Calculated properties

With ωB97X-D3(BJ), we obtain for the product complex for the gas-phase ligand-exchange reaction SiH3N(CH3)2 + BBr3 → SiH2BrN(CH3)2 + BHBr2 (calculated as a singlet) a ΔS(298 K, 1 bar) relative to separated reactants of -196.6 J/(mol K), a bond length d_N–B of the additional bond between the two reacting species of 1.62 angstrom, a Mayer bond order for the additional inter-reactant N-B bond of 0.80, a bond length d_Si–Br of the additional bond between the two reacting species of 3.05 angstrom, a Mayer bond order for the additional inter-reactant Si-Br bond of 0.16 and a total Hirshfeld charge of the reactant 1 fragment of 0.34 e.

Calculations on the gas-phase adduct of PtCl2(CO)2 with Si2Cl6 preceding the silylation step that forms Pt(SiCl3)Cl(CO)2 and SiCl4 (calculated as a singlet) with ωB97X-D3(BJ) yield a ΔS(298 K, 1 bar) relative to separated reactants of -156.6 J/(mol K) and a total Hirshfeld charge of the reactant 1 fragment of -0.04 e.

With ωB97X-D3(BJ) (ωB97X-V for some structures), we obtain for the post-reaction adduct of the vapor-phase protonolysis Co(CH2CHCH2)(CO)3 + CH3CH(CH3)OH → Co(CH3CH(CH3)O)(CO)3 + CH3CHCH2 (calculated as a singlet) a ΔS(298 K, 1 bar) relative to separated reactants of -177.8 J/(mol K).

Calculations on an intermediate of the gas-phase ligand exchange Ni(acac)2 + SiCl4 → Ni(acac)Cl + SiCl3OC(CH3)(CHC(CH3)(O)) (triplet, with both the old and the new bonds; acac: acetylacetonate) with ωB97X-D3(BJ) (remark: a ground state's spin is unsure) yield a ΔS(298 K, 1 bar) relative to separated reactants of -195.9 J/(mol K).

With ωB97X-D3(BJ), we obtain for the reactant complex for gas-phase abstraction from RuCl2(CO)3 by CH3 to give RuCl(CO)3 and CH3Cl (spin doublet) a ΔS(298 K, 1 bar) relative to separated reactants of -135.2 J/(mol K), a bond length d_Ru–C of the additional bond between the two reacting species of 2.10 angstrom, a Mayer bond order for the additional inter-reactant Ru-C bond of 0.96, a total Hirshfeld charge of the reactant 1 fragment of 0.12 e and a net spin population on the first reactant fragment of 0.99.

Calculations on the reactant complex of the gas-phase ligand exchange RhF6 + BCl3 → RhClF5 + BCl2F (quartet) with ωB97X-D3(BJ) yield a ΔS(298 K, 1 bar) relative to separated reactants of -134.8 J/(mol K), a total Hirshfeld charge of the reactant 1 fragment of -0.30 e and a net spin population on the first reactant fragment of 2.00.

With ωB97X-D3(BJ), we obtain for the reactant complex of the gas-phase protolysis TaH2Cp2(OH) + H2O → TaHCp2(OH)2 + H2 (calculated as a singlet) a ΔS(298 K, 1 bar) relative to separated reactants of -131.4 J/(mol K) and a total Hirshfeld charge of the reactant 1 fragment of 0.08 e.

Calculations on an intermediate in the gas-phase ligand metathesis SnCl2 + SiF4 → SnClF + SiClF3 (singlet spin state, old bonds retained alongside the new) with ωB97X-D3(BJ) yield a ΔS(298 K, 1 bar) relative to separated reactants of -147.2 J/(mol K) and a total Hirshfeld charge of the reactant 1 fragment of 0.26 e.

With ωB97X-D3(BJ), we obtain for an intermediate in the gas-phase ligand metathesis GaHF2 + BH3 → GaH2F + BH2F (singlet spin state, old bonds retained alongside the new) a ΔS(298 K, 1 bar) relative to separated reactants of -137.9 J/(mol K), a bond length d_Ga–B of the additional bond between the two reacting species of 2.35 angstrom, a Mayer bond order for the additional inter-reactant Ga-B bond of 0.20 and a total Hirshfeld charge of the reactant 1 fragment of 0.11 e.

With ωB97X-D3(BJ), we obtain for the post-reactive complex in the gas-phase abstraction reaction of MoOCl4 with GeH3 to give MoOCl3 and GeH3Cl (spin doublet) a ΔS(298 K, 1 bar) relative to separated reactants of -135.5 J/(mol K), a total Hirshfeld charge of the reactant 1 fragment of -0.27 e and a net spin population on the first reactant fragment of 1.00.

With ωB97X-D3(BJ), we obtain for the reactant complex of the gas-phase protolysis Al(CH3CH(CH3)O)(CH3)2 + CH3OH → Al(CH3O)(CH3)2 + CH3CH(CH3)OH (calculated as a singlet) a ΔS(298 K, 1 bar) relative to separated reactants of -175.1 J/(mol K) and a total Hirshfeld charge of the reactant 1 fragment of -0.26 e.

Calculations on the reactant complex of the gas-phase ligand exchange MoI4 + SiH(CH3)3 → MoHI3 + SiI(CH3)3 (triplet) with ωB97X-D3(BJ) yield a ΔS(298 K, 1 bar) relative to separated reactants of -156.0 J/(mol K), a bond length d_Mo–Si of the additional bond between the two reacting species of 3.37 angstrom, a Mayer bond order for the additional inter-reactant Mo-Si bond of 0.12, a total Hirshfeld charge of the reactant 1 fragment of -0.09 e and a net spin population on the first reactant fragment of 1.98.

Calculations on the product complex for the gas-phase ligand-exchange reaction MoI4 + Zn(C2H5)2 → Mo(C2H5)I3 + Zn(C2H5)I (2S+1 = 3) with ωB97X-D3(BJ) yield a ΔS(298 K, 1 bar) relative to separated reactants of -183.4 J/(mol K), a bond length d_Mo–C of the additional bond between the two reacting species of 2.47 angstrom, a Mayer bond order for the additional inter-reactant Mo-C bond of 0.26, a bond length d_Mo–H of the additional bond between the two reacting species of 2.05 angstrom, a Mayer bond order for the additional inter-reactant Mo-H bond of 0.21 and a r(I-Zn) for the shorter additional inter-reactant bond of 2.75 angstrom.

With ωB97X-D3(BJ), we obtain for the pre-reactive complex of the gas-phase protonolysis reaction AlH(CH3)2 + (CH3)2NNH2 -> AlH(CH3N(CH3)NH)(CH3) + CH4 (calculated as a singlet) a ΔS(298 K, 1 bar) relative to separated reactants of -183.9 J/(mol K) and a total Hirshfeld charge of the reactant 1 fragment of -0.33 e.

With ωB97X-D3(BJ) (ωB97X-V for some structures), we obtain for an intermediate in the gas-phase ligand metathesis WHCl4 + BH3 → WH2Cl3 + BH2Cl (doublet, with both the old and the new bonds, off the path) a ΔS(298 K, 1 bar) relative to separated reactants of -157.2 J/(mol K).

Calculations on the reactant complex of the gas-phase ligand exchange MoHCp(CO)3 + AlCl3 → MoCpCl(CO)3 + AlHCl2 (calculated as a singlet) with ωB97X-D3(BJ) yield a ΔS(298 K, 1 bar) relative to separated reactants of -165.5 J/(mol K), a bond length d_Mo–Al of the additional bond between the two reacting species of 3.20 angstrom, a Mayer bond order for the additional inter-reactant Mo-Al bond of 0.21 and a total Hirshfeld charge of the reactant 1 fragment of 0.35 e.

Calculations on the reactant complex for gas-phase abstraction from Nb(CH3)3Cl2 by OH to give Nb(CH2)(CH3)2Cl2 and H2O (spin doublet) with ωB97X-D3(BJ) yield a ΔS(298 K, 1 bar) relative to separated reactants of -143.3 J/(mol K), a bond length d_Nb–O of the additional bond between the two reacting species of 2.12 angstrom, a Mayer bond order for the additional inter-reactant Nb-O bond of 0.56, a bond length d_Cl–O of the additional bond between the two reacting species of 2.27 angstrom, a Mayer bond order for the additional inter-reactant Cl-O bond of 0.42 and a total Hirshfeld charge of the reactant 1 fragment of 0.04 e.

Calculations on an intermediate local minimum on the gas-phase silylation path from RhCl(PF3)2 + SiHCl3 to Rh(SiCl3)(PF3)2 + HCl (singlet, Rh–Cl not yet broken, Rh–Si already formed, no other reacting bond present) with ωB97X-D3(BJ) yield a ΔS(298 K, 1 bar) relative to separated reactants of -180.9 J/(mol K), a bond length d_Rh–H of the additional bond between the two reacting species of 1.56 angstrom, a Mayer bond order for the additional inter-reactant Rh-H bond of 0.75 and a total Hirshfeld charge of the reactant 1 fragment of 0.13 e.

Calculations on the reactant complex of the gas-phase protolysis NiCl2 + (CH3)2NNH2 → Ni(CH3N(CH3)NH)Cl + HCl (triplet) with ωB97X-D3(BJ) yield a ΔS(298 K, 1 bar) relative to separated reactants of -156.0 J/(mol K), a total Hirshfeld charge of the reactant 1 fragment of -0.43 e and a net spin population on the first reactant fragment of 1.81.

With ωB97X-D3(BJ), we obtain for the product complex of the gas-phase protolysis Sn(N(CH3)2)4 + HCl → Sn(N(CH3)2)3Cl + HN(CH3)2 (singlet) a ΔS(298 K, 1 bar) relative to separated reactants of -142.1 J/(mol K) and a total Hirshfeld charge of the reactant 1 fragment of 0.12 e.

With ωB97X-D3(BJ), we obtain for the reactant complex of the gas-phase protolysis MoO2(acac)2 + HCOOH → MoO2(HCOO)(acac) + Hacac (singlet; Hacac: acetylacetone (enol), acac: acetylacetonate) a ΔS(298 K, 1 bar) relative to separated reactants of -167.6 J/(mol K) and a total Hirshfeld charge of the reactant 1 fragment of 0.07 e.

With ωB97X-D3(BJ), we obtain for the reactant complex of the gas-phase protolysis Sc(Me-amd)3 + CH3OH → Sc(Me-amd)2(CH3O) + HMe-amd (singlet; HMe-amd: N,N'-dimethylacetamidine, Me-amd: N,N'-dimethylacetamidinate) a ΔS(298 K, 1 bar) relative to separated reactants of -178.2 J/(mol K) and a total Hirshfeld charge of the reactant 1 fragment of -0.09 e.

With ωB97X-D3(BJ), we obtain for the product complex of the gas-phase ligand exchange VCl4 + Al(N(CH3)2)3 → V(N(CH3)2)Cl3 + Al(N(CH3)2)2Cl (doublet) a ΔS(298 K, 1 bar) relative to separated reactants of -179.9 J/(mol K), a bond length d_V–N of the additional bond between the two reacting species of 2.03 angstrom, a Mayer bond order for the additional inter-reactant V-N bond of 0.66, a bond length d_Cl–Al of the additional bond between the two reacting species of 2.19 angstrom, a Mayer bond order for the additional inter-reactant Cl-Al bond of 0.82 and a total Hirshfeld charge of the reactant 1 fragment of -0.37 e.

With ωB97X-D3(BJ), we obtain for the reactant complex of the gas-phase silylation RhCl3 + Si2Cl6 → Rh(SiCl3)Cl2 + SiCl4 (singlet) (remark: a ground state's spin is unsure) a ΔS(298 K, 1 bar) relative to separated reactants of -191.4 J/(mol K).

Calculations on an intermediate of the gas-phase ligand exchange Rh(EtCp)(cod) + Al(CH3)3 → Rh(CH3)(cod) + Al(EtCp)(CH3)2 (singlet, with both the old and the new bonds; cod: 1,5-cyclooctadiene) with ωB97X-D3(BJ) yield a ΔS(298 K, 1 bar) relative to separated reactants of -201.1 J/(mol K), a bond length d_Rh–Al of the additional bond between the two reacting species of 2.66 angstrom, a Mayer bond order for the additional inter-reactant Rh-Al bond of 0.23 and a total Hirshfeld charge of the reactant 1 fragment of 0.20 e.

With ωB97X-D3(BJ), we obtain for the reactant complex of the gas-phase protolysis Nb((CH3)3CN)(N(CH3)2)3 + CH3OH → Nb((CH3)3CN)(N(CH3)2)2(CH3O) + HN(CH3)2 (calculated as a singlet) a ΔS(298 K, 1 bar) relative to separated reactants of -144.2 J/(mol K) and a total Hirshfeld charge of the reactant 1 fragment of 0.07 e.

With ωB97X-D3(BJ), we obtain for the product complex for the gas-phase ligand-exchange reaction AlH(CH3)2 + TiCl4 → AlH(CH3)Cl + Ti(CH3)Cl3 (calculated as a singlet) a ΔS(298 K, 1 bar) relative to separated reactants of -167.7 J/(mol K), a bond length d_Al–Ti of the additional bond between the two reacting species of 2.76 angstrom, a Mayer bond order for the additional inter-reactant Al-Ti bond of 0.26, a bond length d_Al–Cl of the additional bond between the two reacting species of 2.19 angstrom, a Mayer bond order for the additional inter-reactant Al-Cl bond of 0.82 and a bond length d_H–Ti of the additional bond between the two reacting species of 1.91 angstrom.

Calculations on the reactant complex for gas-phase abstraction from MoBr4 by SiCl3 to give MoBr3 and SiBrCl3 (total spin 3/2) with ωB97X-D3(BJ) yield a ΔS(298 K, 1 bar) relative to separated reactants of -179.6 J/(mol K), a bond length d_Mo–Si of the additional bond between the two reacting species of 2.74 angstrom, a Mayer bond order for the additional inter-reactant Mo-Si bond of 0.44, a total Hirshfeld charge of the reactant 1 fragment of -0.01 e and a net spin population on the first reactant fragment of 2.50.

With ωB97X-D3(BJ), we obtain for the reactant complex of the gas-phase oxidative addition Cu(acac) + HI → CuH(acac)I (singlet; acac: acetylacetonate) a ΔS(298 K, 1 bar) relative to separated reactants of -122.2 J/(mol K) and a total Hirshfeld charge of the reactant 1 fragment of -0.17 e.

With ωB97X-D3(BJ), we obtain for the reactant complex of the gas-phase silylation MoO2(acac)2 + SiHCl3 → MoO2(SiCl3)(acac) + Hacac (singlet; Hacac: acetylacetone (enol), acac: acetylacetonate) a ΔS(298 K, 1 bar) relative to separated reactants of -168.6 J/(mol K) and a total Hirshfeld charge of the reactant 1 fragment of 0.02 e.

Calculations on the reactant complex of the gas-phase ligand exchange Sc(Me-amd)Cp2 + AlCl3 → Sc(Me-amd)CpCl + AlCpCl2 (singlet; Me-amd: N,N'-dimethylacetamidinate) with ωB97X-D3(BJ) yield a ΔS(298 K, 1 bar) relative to separated reactants of -223.2 J/(mol K), a bond length d_N–Al of the additional bond between the two reacting species of 1.86 angstrom, a Mayer bond order for the additional inter-reactant N-Al bond of 0.85 and a total Hirshfeld charge of the reactant 1 fragment of 0.19 e.

Calculations on the product complex for the gas-phase ligand-exchange reaction Ti(CH3)2I2 + Al(CH3)3 → Ti(CH3)3I + Al(CH3)2I (calculated as a singlet) with ωB97X-D3(BJ) yield a ΔS(298 K, 1 bar) relative to separated reactants of -170.9 J/(mol K), a bond length d_I–Al of the additional bond between the two reacting species of 2.64 angstrom, a Mayer bond order for the additional inter-reactant I-Al bond of 0.59 and a total Hirshfeld charge of the reactant 1 fragment of 0.09 e.